Computed values

Compound	Symmetry	Method	Heat of formation [eV per atom]
Pr3Ni13B2	P6/mmm	r²SCAN	-0.32
NiZr₄O₃(PO₄)(P₂O₇)₃	P1, No. 1	r²SCAN	-2.61
Ba3Ta4O12	Im-3m	r2SCAN+rVV10	-3.27
LuBi2O4Br	P4/mmm	r2SCAN+rVV10	-2.20